Computed values

compound; space group; method; remark; E_f [eV atom⁻¹]
AlGa₃AsP₃; Pm; MACE-MPA-0 (machine-learned potential); -; -0.45
AgPt₂Y₂; Immm; DFT (PBEsol); -; -0.93
In₂HgCu₂Se₅; Cm; GAM; -; -0.26
Al₂CuRu₃; P4/mmm; DFT (r2SCAN); -; -0.30
CoB; I41/amd; DFT (PBEsol); -; -0.43
ZnZr₂Si₂; C2/c; DFT (LDA); doubtful: it includes the strain energy of another functional's geometry; -0.80
ZnCdCuO₃; P3̄m1; vdW-DF2; -; -1.06
Sr₄N₂BrI; R3̄m; PET-OMat-S (machine-learned potential); -; -1.27